First-principles data

Task: estimate the an optimally tuned hybrid (PBE-based) result for In2CdBr4 [Pbam, no. 55].
Answer: SR exact-exchange weight from optimal tuning 47.7 % and Wannier spread Ω of the orbital used for tuning 2.48 Å²

Q: What does an optimally tuned hybrid (PBE-based) give for stannite-type InZn2CuS4?
A: The SR exact-exchange weight from optimal tuning is 26.6 % and the Wannier spread Ω of the orbital used for tuning is 0.66 Å².

Q: What does an optimally tuned hybrid (PBE-based) give for BiBr2F [Immm, no. 71]?
A: The SR exact-exchange weight from optimal tuning is 37.2 % and the Wannier spread Ω of the orbital used for tuning is 1.70 Å².

Task: estimate the an optimally tuned hybrid (PBE-based) result for RuTeSe [P213].
Answer: SR exact-exchange weight from optimal tuning 4.9 % and Wannier spread Ω of the orbital used for tuning 2.15 Å²

Q: What does an optimally tuned hybrid (PBE-based) give for SiTeS [P21/c, no. 14]?
A: The SR exact-exchange weight from optimal tuning is 34.7 % and the Wannier spread Ω of the orbital used for tuning is 2.90 Å².

Q: What does an optimally tuned hybrid (PBE-based) give for ordered Ga0.5Al0.5Sb [R3m, no. 160]?
A: The SR exact-exchange weight from optimal tuning is 26.5 % and the Wannier spread Ω of the orbital used for tuning is 3.88 Å².

Task: estimate the an optimally tuned hybrid (PBE-based) result for GaZn2AgSe4 [I-42m, no. 121].
Answer: SR exact-exchange weight from optimal tuning 32.7 % and Wannier spread Ω of the orbital used for tuning 2.47 Å²

Q: What does an optimally tuned hybrid (PBE-based) give for LaB2O4Cl [P-1, no. 2]?
A: The SR exact-exchange weight from optimal tuning is 44.4 % and the Wannier spread Ω of the orbital used for tuning is 1.48 Å².

Q: What does an optimally tuned hybrid (PBE-based) give for ZnBeO2 [Pna21]?
A: The SR exact-exchange weight from optimal tuning is 30.8 % and the Wannier spread Ω of the orbital used for tuning is 0.94 Å².

Q: What does an optimally tuned hybrid (PBE-based) give for ZrCu2Ba2Se5 [C2/m, no. 12]?
A: The SR exact-exchange weight from optimal tuning is 35.8 % and the Wannier spread Ω of the orbital used for tuning is 2.94 Å².

Task: estimate the an optimally tuned hybrid (PBE-based) result for BiGaO3 [Pcca].
Answer: SR exact-exchange weight from optimal tuning 22.8 % and Wannier spread Ω of the orbital used for tuning 1.00 Å²

Task: estimate the an optimally tuned hybrid (PBE-based) result for TiGa4O8 [C2/m, no. 12].
Answer: SR exact-exchange weight from optimal tuning 23.9 % and Wannier spread Ω of the orbital used for tuning 1.06 Å²

Task: estimate the an optimally tuned hybrid (PBE-based) result for VCdAgO4 [Pnma, no. 62].
Answer: SR exact-exchange weight from optimal tuning 40.6 % and Wannier spread Ω of the orbital used for tuning 0.76 Å²

Task: estimate the an optimally tuned hybrid (PBE-based) result for ordered Ga0.875Al0.125P [F-43m, no. 216].
Answer: SR exact-exchange weight from optimal tuning 25.6 % and Wannier spread Ω of the orbital used for tuning 3.24 Å²

Q: What does an optimally tuned hybrid (PBE-based) give for Ag3PS4 [Pmn21, no. 31]?
A: The SR exact-exchange weight from optimal tuning is 28.2 % and the Wannier spread Ω of the orbital used for tuning is 3.33 Å².

Q: What does an optimally tuned hybrid (PBE-based) give for monazite-type CrSrO4?
A: The SR exact-exchange weight from optimal tuning is 20.7 % and the Wannier spread Ω of the orbital used for tuning is 1.07 Å².

Q: What does an optimally tuned hybrid (PBE-based) give for VLaO4 [P21/c, no. 14]?
A: The SR exact-exchange weight from optimal tuning is 21.8 % and the Wannier spread Ω of the orbital used for tuning is 1.10 Å².

Q: What does an optimally tuned hybrid (PBE-based) give for Li7O2Br2Cl [I4/mmm, no. 139]?
A: The SR exact-exchange weight from optimal tuning is 34.0 % and the Wannier spread Ω of the orbital used for tuning is 0.97 Å².

Q: What does an optimally tuned hybrid (PBE-based) give for 2H-MoS2 [P63/mmc, no. 194]?
A: The SR exact-exchange weight from optimal tuning is 6.9 % and the Wannier spread Ω of the orbital used for tuning is 4.16 Å².

Task: estimate the an optimally tuned hybrid (PBE-based) result for CuInTe2 [I-42d].
Answer: SR exact-exchange weight from optimal tuning 28.9 % and Wannier spread Ω of the orbital used for tuning 7.54 Å²

Q: What does an optimally tuned hybrid (PBE-based) give for HgAg2GeSe2S2 [C2, no. 5]?
A: The SR exact-exchange weight from optimal tuning is 28.4 % and the Wannier spread Ω of the orbital used for tuning is 2.41 Å².

Task: estimate the an optimally tuned hybrid (PBE-based) result for CuAl3P2Se2 [P-4m2].
Answer: SR exact-exchange weight from optimal tuning 28.3 % and Wannier spread Ω of the orbital used for tuning 0.64 Å²

Task: estimate the an optimally tuned hybrid (PBE-based) result for Ruddlesden–Popper antiperovskite Li7O2Br3.
Answer: SR exact-exchange weight from optimal tuning 32.8 % and Wannier spread Ω of the orbital used for tuning 1.00 Å²

Task: estimate the an optimally tuned hybrid (PBE-based) result for BaTe2F10 [C2/c].
Answer: SR exact-exchange weight from optimal tuning 45.5 % and Wannier spread Ω of the orbital used for tuning 4.46 Å²